First-principles data

Q: What does HSE06 + spin-orbit coupling give for trigonal Mo$_{3}$S$_{2}$Se$_{4}$ (space group P3m1)?
A: The intrinsic a-axis thermopower at 600 K is -261 uV/K, the intrinsic a-axis thermopower at 900 K is -173 uV/K, the c-axis Seebeck coefficient α$_{c}$ (undoped, T = 600 K) is 862 uV/K and the c-axis Seebeck coefficient α$_{c}$ (undoped, T = 900 K) is 695 uV/K.

Task: estimate the r2SCAN + spin-orbit coupling result for cubic ordered CdTe$_{0.875}$Se$_{0.125}$ (space group F-43m) (remark: The undoped crystal's own electrons and holes change the coefficient by 10 μV/K or more up to 10¹⁸ per cm³ at 900 K, and the second set's often at heavier doping and lower temperature too. Those values hang on the gap, and on giving electrons and holes the same relaxation time. r2SCAN usually makes a gap too narrow. HSE06 gives these bands a gap of 1.12 eV).
Answer: S (undoped, 600 K) -443 uV/K and S (undoped, 900 K) -292 uV/K

Q: What does HSE06 + spin-orbit coupling give for orthorhombic NbPt$_{2}$ScSn$_{2}$ (space group Pmn2$_{1}$)?
A: The intrinsic a-axis thermopower at 600 K is 272 uV/K, the intrinsic a-axis thermopower at 900 K is 174 uV/K, the undoped thermopower at 600 K with ∇T along b is -606 uV/K, the undoped thermopower at 900 K with ∇T along b is -361 uV/K, the c-axis Seebeck coefficient α$_{c}$ (undoped, T = 600 K) is -270 uV/K and the c-axis Seebeck coefficient α$_{c}$ (undoped, T = 900 K) is -210 uV/K.

Q: What does HSE06 + spin-orbit coupling give for monoclinic As$_{2}$Ta (space group C2/m)?
A: The intrinsic Seebeck coefficient along the direction of highest electrical conductivity at 300 K is -57 uV/K, the intrinsic Seebeck coefficient along the direction of highest electrical conductivity at 600 K is -74 uV/K, the intrinsic Seebeck coefficient along the direction of highest electrical conductivity at 900 K is -81 uV/K, the S (undoped, second-best conducting axis, 300 K) is -1 uV/K, the S (undoped, second-best conducting axis, 600 K) is -13 uV/K and the S (undoped, second-best conducting axis, 900 K) is -22 uV/K.

Q: What does HSE06 + spin-orbit coupling give for tetragonal CuNaTe (space group P4/nmm)?
A: The S (undoped, 900 K) is -515 uV/K.

Q: What does r2SCAN + spin-orbit coupling give for tetragonal BeMgP$_{4}$Si$_{2}$ (space group I-4)?
A: The intrinsic a-axis thermopower at 900 K is -352 uV/K and the c-axis Seebeck coefficient α$_{c}$ (undoped, T = 900 K) is -131 uV/K.

Q: What does HSE06 + spin-orbit coupling give for trigonal Bi$_{2}$S$_{8}$Sn$_{5}$ (space group P-3m1)?
A: The intrinsic a-axis thermopower at 300 K is 66 uV/K, the intrinsic a-axis thermopower at 600 K is 70 uV/K and the intrinsic a-axis thermopower at 900 K is 64 uV/K.

Task: estimate the r2SCAN + spin-orbit coupling result for orthorhombic AgAsS (space group Pnma) (remark: The undoped crystal's own electrons and holes change the coefficient by 10 μV/K or more up to 10¹⁸ per cm³ at 300 K, up to 10¹⁹ at 600 K and up to 10²⁰ at 900 K, and the second set's often at heavier doping and lower temperature too. Those values, of which some even have their sign reversed, hang on the gap, and on giving electrons and holes the same relaxation time. r2SCAN usually makes a gap too narrow. HSE06 gives these bands a gap of 0.60 eV).
Answer: intrinsic a-axis thermopower at 300 K -19 uV/K, intrinsic a-axis thermopower at 600 K 49 uV/K, intrinsic a-axis thermopower at 900 K 127 uV/K, undoped thermopower at 300 K with ∇T along b -33 uV/K, undoped thermopower at 600 K with ∇T along b -94 uV/K and undoped thermopower at 900 K with ∇T along b -126 uV/K

Task: estimate the HSE06 + spin-orbit coupling result for hexagonal MoS$_{2}$ (space group P-6m2).
Answer: intrinsic a-axis thermopower at 900 K -407 uV/K and c-axis Seebeck coefficient α$_{c}$ (undoped, T = 900 K) 751 uV/K

Task: estimate the HSE06 + spin-orbit coupling result for monoclinic Cu$_{2}$MgSe$_{3}$SiTe (space group Cm).
Answer: S (undoped, 900 K) -551 uV/K

Task: estimate the r2SCAN + spin-orbit coupling result for trigonal AgP$_{2}$ScSe$_{6}$ (space group P-31c).
Answer: intrinsic a-axis thermopower at 900 K -208 uV/K and c-axis Seebeck coefficient α$_{c}$ (undoped, T = 900 K) 778 uV/K

Task: estimate the HSE06 + spin-orbit coupling result for orthorhombic Au$_{2}$S$_{4}$SnSr (space group I222).
Answer: intrinsic a-axis thermopower at 900 K -524 uV/K, undoped thermopower at 900 K with ∇T along b -124 uV/K and c-axis Seebeck coefficient α$_{c}$ (undoped, T = 900 K) 320 uV/K